{"formula": "HfZrCo4", "sg": "F-43m", "xc": "r²SCAN", "magnetic moment [μB/atom]": 0.68}
{"formula": "Y5Si3", "sg": "I4/mcm", "xc": "r²SCAN", "magnetic moment [μB/atom]": 0.36}
{"formula": "Sc2FePd", "sg": "P4/mmm", "xc": "r²SCAN", "magnetic moment [μB/atom]": 0.29}
{"formula": "Co2GaGe", "sg": "P4/mmm", "xc": "r²SCAN", "magnetic moment [μB/atom]": 0.36}
{"formula": "Sc6Sn2O", "sg": "Fm-3m", "xc": "r²SCAN", "magnetic moment [μB/atom]": 0.50}
{"formula": "Mn3Zn11", "sg": "Immm", "xc": "r²SCAN", "magnetic moment [μB/atom]": 0.00}
{"formula": "Cs3Ba2PuO6", "sg": "C2/m", "xc": "r²SCAN+U", "magnetic moment [μB/atom]": 0.25}
{"formula": "Zr5B2Te", "sg": "I4/mcm", "xc": "r²SCAN", "magnetic moment [μB/atom]": 0.08}